With GGA-PBEsol, we obtain for AuCd2AlS4 (I-42m, #121) an effective mass of electrons of 0.12 m₀.
Calculations on Ra4TeSeF4 (Cmmm, #65) with optB88-vdW yield an effective mass of electrons of 0.24 m₀.
Calculations on Mg2ZrS2O2 (Cm) with GGA-PBEsol yield an effective mass of electrons of 1.36 m₀.
With r²SCAN, we obtain for Ba2SrIn2As4 (C2/m, #12) an effective mass of electrons of 0.25 m₀.
Calculations on Lu2Sn2O7 (lutetium stannate) (C2/m, #12) with SCAN+rVV10 yield an effective mass of electrons of 0.39 m₀.
Calculations on CsRbSr2P2 (P4mm) with vdW-DF3-opt1 yield an effective mass of electrons of 0.26 m₀.
With rev-vdW-DF2, we obtain for CsLiSe (P4/nmm, #129) (remark: doubtful) an effective mass of electrons of 0.63 m₀.
Calculations on Cu2CdSiS2Te2 (C2, #5) with r²SCAN yield an effective mass of electrons of 0.15 m₀.
Calculations on Rb3YI6 (R-3, #148) with r²SCAN+rVV10 (remark: doubtful) yield an effective mass of electrons of 1.84 m₀.
Calculations on Ba2Pb3SnS6 (C2, #5) with TASK yield an effective mass of electrons of 0.27 m₀.
Calculations on AuCrO2 (Cmcm) with SOGGA yield an effective mass of electrons of 0.96 m₀.
Calculations on Fr3AtI2Br3Cl3 (Cm, #8) with GGA-PBEsol yield an effective mass of electrons of 0.64 m₀.
With TM, we obtain for BaSrAuBi (F-43m, #216) an effective mass of electrons of 0.13 m₀.
Calculations on KNaLiVSe4 (I-4) with r²SCAN-L yield an effective mass of electrons of 1.35 m₀.
With HISS, we obtain for Zn2Cd2Se2TeS (P1, #1) an effective mass of electrons of 0.15 m₀.
With r²SCAN, we obtain for Ga6PAs4Sb (Pmm2, #25) an effective mass of electrons of 0.05 m₀.
Calculations on HgCd3STe3 (P3m1) with HSE yield an effective mass of electrons of 0.08 m₀.
With DFT-LDA, we obtain for Ag2GaBSe4 (I-4) an effective mass of electrons of 0.09 m₀.
With DFT-LDA, we obtain for Zn3Se2Te (Imm2) an effective mass of electrons of 0.09 m₀.
With r²SCAN, we obtain for Al3Ga2As5 (R3m, #160) an effective mass of electrons of 0.10 m₀.
With optPBE-vdW, we obtain for Mg4HgSeTe4 (Imm2, #44) an effective mass of electrons of 0.17 m₀.
With r²SCAN, we obtain for SrLaYF8 (C2) (remark: doubtful: two programs disagree under PBEsol) an effective mass of electrons of 4.63 m₀.
Calculations on Ca2Al2S5 (Ima2, #46) with MS-B86bl yield an effective mass of electrons of 0.43 m₀.
Calculations on LiClF2 (P63/mmc, #194) with DFT-LDA yield an effective mass of electrons of 0.89 m₀.
With GGA-PBEsol, we obtain for HgGaAlTeSe3 (P1) an effective mass of electrons of 0.13 m₀.
Calculations on TlScTe2 (R3m, #160) with r²SCAN (remark: doubtful: the gap is so narrow that the bands may be inverted) yield an effective mass of electrons of 0.49 m₀.
With r²SCAN, we obtain for Ge2Al3GaO8 (P1, #1) an effective mass of electrons of 1.02 m₀.
With r²SCAN, we obtain for CaWS4 (I41/a) an effective mass of electrons of 0.87 m₀.
With r²SCAN, we obtain for KNaBaSn (F-43m, #216) an effective mass of electrons of 0.35 m₀.
Calculations on Hf2SSe3 (Pm, #6) with r²SCAN+D3(BJ) yield an effective mass of electrons of 0.50 m₀.
With GGA-PBEsol, we obtain for CaLu2O4 (Cmcm, #63) an effective mass of electrons of 0.71 m₀.
Calculations on HgSb2F8 (C2/m, #12) with AK13 yield an effective mass of electrons of 1.91 m₀.